Calculated properties

Nb at the Σ5 (001) twist grain boundary in bcc Mo, substituting on the most compressed Mo site, one solute atom per 0.99 nm² / r2SCAN (remark: this method missed its lab check) / segregation energy ΔE_seg from a bulk Mo substitutional site (negative if bound): 0.27 eV
interfacial P at coincident Mo(110)/TiN(001), 1 solute per 0.84 nm², 12:10 surface unit cell match, twist angle 26.2°, TiN strain -1.9% and -4.1% / PBEsol (remark: not checked against measurements; an idealized interface, with no sites tried inside the TiN) / segregation energy at the preferred site with respect to the substitutional position in bulk Mo (negative = exothermic): -2.87 eV
Zn segregant at the Al-terminated Mo(110)/α-Al2O3(0001) coincidence interface, most stable interstitial site, one solute atom per 0.77 nm², matched at 11:4 surface cells, rotated by 7.1°, Al2O3 strained by 2.4% and -3.9% / r2SCAN (remark: not checked against measurements; an idealized interface, with no sites tried inside the Al2O3; the cell's two interfaces act on each other across the thin layer) / segregation energy ΔE_seg from a bulk Mo substitutional site (negative if bound): -1.21 eV
Ta at the Mo/β-Si3N4 coincidence phase boundary, (110) plane of Mo against (0001) plane of β-Si3N4, 1 solute per 1.05 nm², 15:2 surface unit cell match, twist angle 19.5°, Si3N4 strain 3.6% and 1.5% / PBEsol (remark: not checked against measurements; an idealized interface, with no sites tried inside the Si3N4) / segregation energy at the preferred site with respect to the substitutional position in bulk Mo (negative = exothermic): -0.32 eV
P-segregated Mo(110)/3C-SiC(111) coincidence interface, Si-terminated, substituting for Mo 1.3 Å from the interface plane, one solute atom per 0.84 nm², matched at 6:5 surface cells, rotated by 19.5°, SiC strained by 2.3% and 0.2% / r2SCAN (remark: not checked against measurements; an idealized interface, with no sites tried inside the SiC; the solute relaxes over 1 Å off that site) / segregation energy ΔE_seg from a bulk Mo substitutional site (negative if bound): -0.79 eV
Co at the coincidence interface of Mo(110) with O-terminated α-quartz SiO2(0001), substituting for Mo 0.8 Å from the interface plane, one solute atom per 1.19 nm², matched at 17:6 surface cells, rotated by 4.7°, SiO2 strained by -0.9% and -4.3% / r2SCAN (remark: not checked against measurements; an idealized interface, with no sites tried inside the SiO2; the partner has distorted) / segregation energy ΔE_seg from a bulk Mo substitutional site (negative if bound): -0.54 eV
Re impurity at the coincidence interface of (110)-oriented Mo and (0001)-oriented Ru, solute coverage 1 atom per 1.05 nm², 15:16 coincidence cell, 24.7° rotation, Ru strained 3% and 0.9% / RPBE (remark: not checked against measurements; an idealized interface, with no sites tried inside the Ru) / segregation energy at the preferred site with respect to the substitutional position in bulk Mo (negative = exothermic): -0.12 eV
Mn at the coincidence interface of Mo(110) with Ta-terminated WC-type TaN(0001), substituting on the most compressed Mo site, one solute atom per 1.05 nm², matched at 15:14 surface cells, rotated by 0.4°, TaN strained by 1.4% and -0.7% / r2SCAN (remark: not checked against measurements; an idealized interface, with no sites tried inside the TaN) / segregation energy ΔE_seg from a bulk Mo substitutional site (negative if bound): 0.19 eV